{"formula": "Mn-containing symmetric tilt CSL boundary Σ13 (431)[-111] in fcc-Cu", "case": "replacing Cu, 3.07 solute atoms per nm²", "xc": "GGA-PBEsol", "μ(Mn solute) [Bohr magnetons]": 3.84}
{"formula": "Mn at the Σ5 (310)[001] symmetric tilt grain boundary in bcc Mo", "case": "substituting for Mo, 3.19 solute atoms per nm²", "xc": "GGA-PBEsol", "remark": "the functionals differ on the solute's moment", "μ(Mn solute) [Bohr magnetons]": 1.95}